First-principles data

Within r2SCAN shifted to the HSE06 gap, La₆MgSn₂S₁₄ in P3, #143 is found to have a refractive index at long wavelengths of 2.50, an electronic permittivity of 6.25, a refractive index at 589 nm of 2.65, a birefringence at long wavelengths of 0.001, a birefringence at 589 nm of 0.007 and a Abbe number of 13.

Within r2SCAN+rVV10 shifted to the HSE06 gap, PbAt₂ in P6₃mc, #186 is found to have a refractive index at long wavelengths of 2.74, an electronic permittivity of 7.51, a refractive index at 589 nm of 3.11, a birefringence at long wavelengths of 0.010, a birefringence at 589 nm of 0.044 and an onset of direct absorption at 1 per μm of 2.50 eV.

Within r2SCAN shifted to the HSE06 gap, CaYAgSe₃ in P2₁/m, #11 is found to have a refractive index at long wavelengths of 2.59, an electronic permittivity of 6.70, a refractive index at 589 nm of 2.84, a birefringence at long wavelengths of 0.025, a birefringence at 589 nm of 0.050 and an onset of direct absorption at 1 per μm of 2.23 eV.

CsCu₂BrCl₂ in P2₁/m, #11 was studied in r2SCAN+rVV10 shifted to the HSE06 gap, where its refractive index at long wavelengths equals 1.86, its electronic permittivity equals 3.46, its refractive index at 589 nm equals 1.90, its birefringence at long wavelengths equals 0.041, its birefringence at 589 nm equals 0.042 and its Abbe number equals 30.

Within r2SCAN+rVV10 shifted to the HSE06 gap, C₁₄H₁₀Cl₄Fe₂N₈ in P2₁/c, #14 is found to have a refractive index at long wavelengths of 1.86, an electronic permittivity of 3.47, a refractive index at 589 nm of 1.92, a birefringence at long wavelengths of 0.383, a birefringence at 589 nm of 0.428 and a Abbe number of 16.

MgPaBr₆ in C2/m, #12 was studied in r2SCAN+rVV10 shifted to the HSE06 gap, where its refractive index at long wavelengths equals 1.84, its electronic permittivity equals 3.37, its refractive index at 589 nm equals 1.87, its birefringence at long wavelengths equals 0.053, its birefringence at 589 nm equals 0.060 and its Abbe number equals 36.

Tl₂Np₃SnS₈ in R3m, #160 was studied in r2SCAN+rVV10 shifted to the HSE06 gap, where its refractive index at long wavelengths equals 2.53, its electronic permittivity equals 6.41, its refractive index at 589 nm equals 2.93, its birefringence at long wavelengths equals 0.075, its birefringence at 589 nm equals 0.228 and its onset of direct absorption at 1 per μm equals 1.85 eV.

Within r2SCAN shifted to the HSE06 gap + spin-orbit coupling, K₃Th₂NpN₆ in C2/m, #12 is found to have a refractive index at long wavelengths of 2.42, an electronic permittivity of 5.88, a refractive index at 589 nm of 2.71, a birefringence at long wavelengths of 0.453, a birefringence at 589 nm of 0.696 and an onset of direct absorption at 1 per μm of 2.01 eV.

Within r2SCAN+rVV10 shifted to the HSE06 gap, C₄₀H₂₆K₂O₈ in C2/c, #15 is found to have a refractive index at long wavelengths of 1.96, an electronic permittivity of 3.85, a refractive index at 589 nm of 2.10, a birefringence at long wavelengths of 0.650, a birefringence at 589 nm of 0.901 and an onset of direct absorption at 1 per μm of 3.36 eV.

LuInO₃ in Pnma, #62 was studied in r2SCAN shifted to the HSE06 gap, where its refractive index at long wavelengths equals 2.01, its electronic permittivity equals 4.03, its refractive index at 589 nm equals 2.04, its birefringence at long wavelengths equals 0.032, its birefringence at 589 nm equals 0.033 and its Abbe number equals 39.

Within r2SCAN shifted to the HSE06 gap, KIrF₅ in C2/c, #15 is found to have a refractive index at long wavelengths of 1.64, an electronic permittivity of 2.68, a refractive index at 589 nm of 1.68, a birefringence at long wavelengths of 0.017, a birefringence at 589 nm of 0.033 and an onset of direct absorption at 1 per μm of 2.53 eV.

Li₃Rh₂NpSe₆ in C2/m, #12 was studied in r2SCAN shifted to the HSE06 gap, where its refractive index at long wavelengths equals 3.34, its electronic permittivity equals 11.2, its refractive index at 589 nm equals 3.31, its birefringence at long wavelengths equals 0.484, its birefringence at 589 nm equals 0.515 and its onset of direct absorption at 1 per μm equals 1.35 eV.